DFT results

At the r²SCAN level, polar orthorhombic (Pca21) ZrO2 with Mg on 3.12% of the cation sites and compensating vacancies on 1.56% of the O sites ((001) film at 0% biaxial strain, one quasi-random Zr31MgO63 cell, uniform polarization reversal with oxygen crossing the cation planes, through Pbcm) (remark: the same calculation in r2SCAN+rVV10 missed its lab check; real films switch at far lower fields) shows a homogeneous-switching coercive field from the path's steepest slope, forward of 14.6 MV/cm and an intrinsic coercive field from the maximum slope of the switching path, backward of 14.5 MV/cm.
At the PBEsol level, scandium-doped ZrO2 in the polar Pca2_1 phase, Sc on 6.25% of cation sites with compensating V_O on 1.56% of O sites ((001) layer under equibiaxial strain of -2%, one Zr30Sc2O63 special quasi-random cell, domain-wall-free polarization reversal through the tetragonal phase) (remark: the same calculation in r2SCAN+rVV10 missed its lab check; real films switch at far lower fields) shows a homogeneous-switching coercive field from the path's steepest slope, forward of 7.9 MV/cm and an intrinsic coercive field from the maximum slope of the switching path, backward of 7.6 MV/cm.
At the r²SCAN+rVV10 level, polar orthorhombic (Pca21) ZrO2 with Al on 6.25% of the cation sites, Ce on 3.12% of the cation sites and compensating vacancies on 1.56% of the O sites (stress-free, one quasi-random Zr29Al2CeO63 cell, uniform polarization reversal with the polar and spacer layers swapping roles) (remark: this method missed its lab check; real films switch at far lower fields) shows a homogeneous-switching coercive field from the path's steepest slope, forward of 6.3 MV/cm and an intrinsic coercive field from the maximum slope of the switching path, backward of 5.6 MV/cm.
At the r²SCAN+rVV10 level, iron-doped ZrO2 in the polar Pca2_1 phase, Fe on 12.5% of cation sites with compensating V_O on 3.12% of O sites (zero external stress, single Zr28Fe4O62 SQS cell, concerted ferroelectric switching by O migration across the cation layers via Pbcm) (remark: this method missed its lab check; includes an atom's hop to another site; an electronic state is unsure; real films switch at far lower fields) shows a homogeneous-switching coercive field from the path's steepest slope, forward of 13.4 MV/cm and an intrinsic coercive field from the maximum slope of the switching path, backward of 11.1 MV/cm.